Simulation summary

## wurtzite AlN, (0001) film at -1% biaxial strain
HSE06 on r²SCAN+rVV10 geometries results
remark: this method missed its lab check
calculated Eg: 5.8 eV

## CaTiO3 (perovskite, 8 f.u. cell, 1 Nb in place of Ti, 1 N in place of O), most stable arrangement identified, P1 cell fully relaxed at 0 GPa
HSE06 on r²SCAN+rVV10 geometries results
remark: not checked against measurements
calculated Eg: 3.5 eV

## SrTiO3 (perovskite, 8 f.u. cell, 3 La in place of Sr, 3 Al in place of Ti), one special quasirandom structure, stress-free, space group P1
HSE06 on r²SCAN+rVV10 geometries results
remark: not checked against measurements
calculated Eg: 3.5 eV

## Nb/N co-substituted polar orthorhombic ZrO2, Nb at 3.12% of the cation sublattice and N at 1.56% of the anion sublattice, fully relaxed, single Zr31NbO63N SQS
HSE06 on r²SCAN+rVV10 geometries results
remark: not checked against measurements
calculated Eg (counting any defect levels): 4.6 eV

## antipolar Pbca HfO2 with a cation-site Sn fraction of 3.12% and an uncompensated O-site vacancy fraction of 3.12%, fully relaxed, single Hf31SnO62 SQS
DFT-r2SCAN results
remark: not checked against measurements
calculated Eg (counting any defect levels): 1.9 eV

## cubic rocksalt (B1) Al0.67Sc0.33N with 8.33% boron substitution on the cation sublattice, fully relaxed, single Al28Sc16B4N48 SQS
DFT-PBEsol results
remark: the same calculation in HSE06 missed its lab check
calculated Eg (counting any defect levels): 1.5 eV

## wurtzite-structure Al0.67Sc0.33N containing 8.33 at.% calcium and 8.33 at.% hafnium relative to total cations, fully relaxed, single Al24Sc16Hf4Ca4N48 SQS
DFT-HSE06 results
remark: this method missed its lab check
calculated Eg (counting any defect levels): 3.3 eV

## t-phase (P42/nmc) ZrO2 with Gd and Si dopants on 6.25% and 3.12% of the cation sites and compensating vacancies on 1.56% of the O sublattice, fully relaxed, single Zr29Gd2SiO63 SQS
HSE06 on r²SCAN+rVV10 geometries results
remark: not checked against measurements; 4f levels left out
calculated Eg (counting any defect levels): 5.7 eV

## wurtzite-structure GaN containing 16.7 at.% calcium and 16.7 at.% silicon relative to total cations, fully relaxed, single Ga32Ca8Si8N48 SQS
DFT-HSE06 results
remark: this method missed its lab check
calculated Eg (counting any defect levels): 2.6 eV

## polar orthorhombic (Pca21) HfO2, (001) film, -3% biaxial strain, homogeneous switching via Pbcm with O crossing the cation planes
HSE06 on r²SCAN+rVV10 geometries results
calculated Eg (at the transition state): 5.6 eV

## wurtzite-structure AlN containing 8.33 at.% gallium and 8.33 at.% lanthanum relative to total cations, fully relaxed, single Al40Ga4La4N48 SQS
DFT (LDA) results
remark: the same calculation in HSE06 missed its lab check
calculated Eg (counting any defect levels): 2.4 eV

## rutile TiO2 with 1 Ti replaced by Nd and 1 by Ta in a supercell of 8 formula units, most stable arrangement identified, P1 cell fully relaxed at 0 GPa
DD-PBE0 on r²SCAN+rVV10 geometries results
remark: not checked against measurements; functionals give different forms of the rutile cell; 4f levels left out
calculated Eg: 3.6 eV

## monoclinic (P21/c) HfO2 with Gd on 3.12% of the cation sites and Ta on 3.12% of the cation sites, stress-free, one quasi-random Hf30GdTaO64 cell
r²SCAN+rVV10 results
remark: not checked against measurements; 4f levels left out
calculated Eg (counting any defect levels): 4.2 eV

## MgO (rock salt), R-3m phase under (111) epitaxial strain to match VN
G0W0@PBEsol on r²SCAN+rVV10 geometries results
remark: not checked against measurements
calculated Eg: 8.2 eV

## polar orthorhombic (Pca21) HfO2 with Sc on 3.12% of the cation sites and F on 1.56% of the anion sites, stress-free, one quasi-random Hf31ScO63F cell, lowest unconstrained path found for polarization reversal in 32 formula units
HSE06 on r²SCAN+rVV10 geometries results
calculated Eg (at the transition state): 6.1 eV

## defective WZ ZnO with an uncompensated vacancy fraction of 4.17% on the O sublattice, σ = 0, Zn48O46 supercell
DFT-HSE06 results
remark: this method missed its lab check
calculated Eg (counting any defect levels): 2.4 eV

## Y-doped wurtzite Ga0.75Sc0.25N with Y on 2.08% of cation sites, fully relaxed, single Ga35Sc12YN48 SQS
DFT-HSE06 results
remark: this method missed its lab check
calculated Eg (counting any defect levels): 3.6 eV

## Sn-doped anatase TiO2 (7 Sn replacing Ti per 8 f.u.), one quasirandom arrangement, vanishing stress tensor, sp. gr. P-42m
DFT-PBEsol results
remark: not checked against measurements
calculated Eg: 1.9 eV

## w-BN with a 180° domain wall on (11-20), inversion domain boundary of armchair type, -2% equibiaxial strain ⊥ c
r²SCAN+rVV10 results
remark: not checked against measurements; small changes of the gap are unreliable
calculated Eg (of a single domain, on the supercell's k-mesh): 5.5 eV
calculated Eg (with the walls, on the supercell's k-mesh): 5.5 eV
valence-band edge shift with respect to the single domain: -0.03 eV
CBM shift with respect to the single domain: -0.05 eV

## 4-layer MoSe2 with AbA CaC BcB CbC stacking, stacking sequence read from the bottom up, capital letters denote anions
HSE06 on r²SCAN+rVV10 geometries results
remark: not checked against measurements
calculated Eg: 1.5 eV

## rock-salt-structured MgO with Mg-site Be substitution (2 in 16 f.u.), disorder represented by one quasirandom cell (P1), (001) film with both in-plane strains at -1%
HSE06 on r²SCAN+rVV10 geometries results
remark: not checked against measurements
calculated Eg: 6.6 eV

## polar o-phase of Hf0.5Zr0.5O2 (space group Pca2_1) doped with W at 6.25% of cation sites and charge-balanced by vacancies on 3.12% of cation sites, fully relaxed, single Zr15Hf14W2O64 SQS
DFT-HSE06 results
remark: not checked against measurements
calculated Eg (counting any defect levels): 4.0 eV

## ferroelectric orthorhombic (Pca2_1) Hf0.5Zr0.5O2 with 1.56% uncompensated oxygen vacancies (per O site), (001) thin film under +2% biaxial strain, one quasirandom Hf16Zr16O63 supercell
HSE06 on r²SCAN+rVV10 geometries results
remark: not checked against measurements
calculated Eg (counting any defect levels): 2.3 eV

## anatase TiO2 with 2 La for Ti and 2 interstitial Li in 8 formula units, lowest arrangement found, stress-free, space group P-1
DD-PBE0 on r²SCAN+rVV10 geometries results
remark: not checked against measurements; the anatase cell is partly reconstructed
calculated Eg: 3.7 eV

## wurtzite Al0.75Sc0.25N with Si on 2.08% of the cation sites and C on 2.08% of the anion sites, stress-free, one quasi-random Al35Sc12SiCN47 cell
r²SCAN+rVV10 results
remark: the same calculation in HSE06 missed its lab check
calculated Eg (counting any defect levels): 3.3 eV

## polar Pca2₁ phase of ZrO2 with 6.25 cat.% Te, unstressed, one Zr30Te2O64 SQS, uniform polarization inversion, polar → tetragonal → reversed polar
HSE06 on r²SCAN+rVV10 geometries results
calculated Eg (at the transition state): 4.5 eV

## monoclinic (P21/c) ZrO2 with In on 3.12% of the cation sites and Nb on 3.12% of the cation sites, stress-free, one quasi-random Zr30InNbO64 cell
HSE06 on r²SCAN+rVV10 geometries results
remark: not checked against measurements
calculated Eg (counting any defect levels): 4.6 eV

## polar orthorhombic Hf0.5Zr0.5O2 whose cation sites are 12.5% Al and 6.25% Ti, with 3.12% of the O sites vacant to compensate, no applied stress, Hf13Zr13Al4Ti2O62 quasirandom supercell (one configuration), homogeneous reversal via polar-spacer layer interchange
HSE06 on r²SCAN+rVV10 geometries results
remark: a more distorted form of the stress-free polar phase is lower
calculated Eg (at the transition state): 4.8 eV

## Ge-doped anatase TiO2 (7 Ge replacing Ti per 8 f.u.), one quasirandom arrangement, vanishing stress tensor, sp. gr. P-42m
r²SCAN+rVV10 results
remark: not checked against measurements
calculated Eg: 3.5 eV

## barium zirconium oxide Ba4Zr3O10 (I4/mmm)
HSE06 on r²SCAN+rVV10 geometries results
calculated Eg: 4.7 eV

## polar Pca2₁ phase of HfO2 with 6.25 cat.% Ti, +2% biaxially strained (111) film, disorder represented by a single Hf30Ti2O64 SQS, concerted polarization flip along the tetragonal pathway
HSE06 on r²SCAN+rVV10 geometries results
remark: the tetragonal structure is distorted
calculated Eg (at the transition state): 4.9 eV

## polar orthorhombic (Pca21) ZrO2, (111) film, equibiaxial strain -2%, lowest known unconstrained path from this search for polarization switching in 32 f.u.
HSE06 on r²SCAN+rVV10 geometries results
calculated Eg (at the transition state): 5.6 eV